| crystal | space group | functional | result |
|---|---|---|---|
| Sc3C4 | P4/mnc, #128 | DFT-r2SCAN | rms vibrational amplitude of scandium along a single axis at T = 0 K 0.041 angstrom; rms vibrational amplitude of carbon along a single axis at T = 0 K 0.057 angstrom |
| Ba2SnSb2 | Cmc21, #36 | r2SCAN+rVV10 | rms vibrational amplitude of barium along a single axis at T = 0 K 0.043 angstrom; rms vibrational amplitude of tin along a single axis at T = 0 K 0.043 angstrom; rms vibrational amplitude of antimony along a single axis at T = 0 K 0.043 angstrom |
| Ti3Pt4Sb4 | I-42m, #121 | DFT-r2SCAN | rms vibrational amplitude of titanium along a single axis at T = 0 K 0.040 angstrom; rms vibrational amplitude of platinum along a single axis at T = 0 K 0.030 angstrom; rms vibrational amplitude of antimony along a single axis at T = 0 K 0.033 angstrom |
| TaB2 | I41/amd | DFT-r2SCAN | rms vibrational amplitude of tantalum along a single axis at T = 0 K 0.026 angstrom; rms vibrational amplitude of boron along a single axis at T = 0 K 0.052 angstrom |
| double perovskite cesium sodium yttrium chloride | - | r2SCAN+rVV10 | rms vibrational amplitude of cesium along a single axis at T = 0 K 0.054 angstrom; rms vibrational amplitude of sodium along a single axis at T = 0 K 0.067 angstrom; rms vibrational amplitude of yttrium along a single axis at T = 0 K 0.042 angstrom; rms vibrational amplitude of chlorine along a single axis at T = 0 K 0.072 angstrom |
| Ba2Bi2O2Te3 | C2/m, #12 | r2SCAN+rVV10 | rms vibrational amplitude of barium along a single axis at T = 0 K 0.040 angstrom; rms vibrational amplitude of bismuth along a single axis at T = 0 K 0.036 angstrom; rms vibrational amplitude of oxygen along a single axis at T = 0 K 0.062 angstrom; rms vibrational amplitude of tellurium along a single axis at T = 0 K 0.043 angstrom |
| CsGaS2-mC16 | C2/c, #15 | r2SCAN+rVV10 | rms vibrational amplitude of cesium along a single axis at T = 0 K 0.052 angstrom; rms vibrational amplitude of gallium along a single axis at T = 0 K 0.047 angstrom; rms vibrational amplitude of sulfur along a single axis at T = 0 K 0.060 angstrom |
| Ga4As3N | P-43m, #215 | DFT-r2SCAN | rms vibrational amplitude of gallium along a single axis at T = 0 K 0.042 angstrom; rms vibrational amplitude of arsenic along a single axis at T = 0 K 0.039 angstrom; rms vibrational amplitude of nitrogen along a single axis at T = 0 K 0.055 angstrom |
| DyRu2Ge2 | I4/mmm | DFT-r2SCAN | rms vibrational amplitude of dysprosium along a single axis at T = 0 K 0.037 angstrom; rms vibrational amplitude of ruthenium along a single axis at T = 0 K 0.033 angstrom; rms vibrational amplitude of germanium along a single axis at T = 0 K 0.037 angstrom |
| IrPdB | Fdd2 | DFT-r2SCAN | rms vibrational amplitude of iridium along a single axis at T = 0 K 0.027 angstrom; rms vibrational amplitude of palladium along a single axis at T = 0 K 0.037 angstrom; rms vibrational amplitude of boron along a single axis at T = 0 K 0.061 angstrom |
| Ca4P2Te | Fd-3m, #227 | r2SCAN+rVV10 | rms vibrational amplitude of calcium along a single axis at T = 0 K 0.056 angstrom; rms vibrational amplitude of phosphorus along a single axis at T = 0 K 0.056 angstrom; rms vibrational amplitude of tellurium along a single axis at T = 0 K 0.046 angstrom |
| MnGaTeO6 | C2/c, #15 | r2SCAN+U | rms vibrational amplitude of manganese along a single axis at T = 0 K 0.038 angstrom; rms vibrational amplitude of gallium along a single axis at T = 0 K 0.037 angstrom; rms vibrational amplitude of tellurium along a single axis at T = 0 K 0.028 angstrom; rms vibrational amplitude of oxygen along a single axis at T = 0 K 0.052 angstrom |